Simulation summary

the MnPtRh3(010) surface [#11] (film thickness 7.6 Å) was studied in BEEF-vdW (remark: not the ground state), where its density of states within about 0.2 eV of the Fermi level equals 1.412 states/eV per atom, its spin polarisation near the Fermi level equals 16.29 % and its largest spin moment on one atom equals 3.828 μB. Ag7InSn2 [C2/m] was studied in PET-OMat-S (machine-learned potential), where its volume equals 19.8 Å³ per atom. Within DFT (r2SCAN), the AlLaZn(110) surface [#12] (film thickness 15.8 Å) is found to have a work function of 3.12 eV. A substitutional gallium impurity at the aluminum site (Ga_Al) in YAP (yttrium monoaluminate) (1 out of 8) was studied in hybrid DFT (HSE06), where its theoretical widest gap near the Fermi level equals 7.426 eV and its theoretical gap between filled and empty levels equals 7.426 eV.